DFT results

U2Cm3O10 (space group Cm) by r2SCAN+U shifted to the HSE06 gap -> refractive index at long wavelengths 2.40, electronic permittivity 5.76, refractive index at 589 nm 2.61, birefringence at long wavelengths 0.079, birefringence at 589 nm 0.103, onset of direct absorption at 1 per μm 2.43 eV
ordered Sr₀.₅Ca₀.₅MnO₃ (space group Pmc2₁, #26) by r2SCAN+U shifted to the HSE06 gap -> refractive index at long wavelengths 2.61, electronic permittivity 6.80, refractive index at 589 nm 2.99, birefringence at long wavelengths 0.009, birefringence at 589 nm 0.022, onset of direct absorption at 1 per μm 2.42 eV
KEr₂CuS₄ (space group Cmcm, #63) by r2SCAN shifted to the HSE06 gap -> refractive index at long wavelengths 2.36, electronic permittivity 5.56, refractive index at 589 nm 2.50, birefringence at long wavelengths 0.120, birefringence at 589 nm 0.148, onset of direct absorption at 1 per μm 2.36 eV
NaAgZn₂F₆ (space group C2/c, #15) by r2SCAN shifted to the HSE06 gap -> refractive index at long wavelengths 1.51, electronic permittivity 2.27, refractive index at 589 nm 1.52, birefringence at long wavelengths 0.015, birefringence at 589 nm 0.015, Abbe number 62